{"compound": "(111) surface of silicon with every outermost atom terminated by a single fluorine atom", "system": "etch step (*Si)SiF3 + H2O(g) → *SiH + SiF3(OH)(g) (H2O breaking the last Si-Si back bond; once the site has reacted with 2 F2), simulation cell of 1.15 nm²", "method": "HSE06-D3(BJ)//r²SCAN+rVV10", "remark": "r2SCAN+rVV10 missed its lab check on barriers; an adsorbed atom starts beneath the surface; may include the relief of strain in an etched pit; other bonds change too", "reverse barrier from the adsorbed products [eV]": 2.11}
{"compound": "α-cristobalite SiO2(101) with 4.9 Si-H per nm²", "system": "etch step (*O)3SiH + HF(g) + NH3(g) → (*O)2SiHF + *OH + NH3(g) (HF breaking the Si-O back bond, with NH3 as the proton's relay), simulation cell of 1.63 nm²", "method": "r²SCAN+rVV10", "remark": "this method missed its lab check on barriers; a higher saddle may lie on the way; the saddle covers only a later part of the step; the saddle covers only part of the step", "reverse barrier from the adsorbed products [eV]": 0.09}